Calculated properties

| Formula | Case | Functional | Remark | (0/−) level relative to the valence band maximum [eV] | dε(0/-1)/dP, referenced to the VBM [meV/GPa] | Pressure derivative of the (0/-1) level depth below the conduction-band minimum [meV/GPa] |
|---|---|---|---|---|---|---|
| A-type La₂O₃ | strontium-for-lanthanum substitution complexed with an oxygen vacancy defect (Sr_La–Vac_O), lowest-energy configuration for each charge state | HSE06 hybrid DFT | not checked against measurements | 4.35 | 26 | -20 |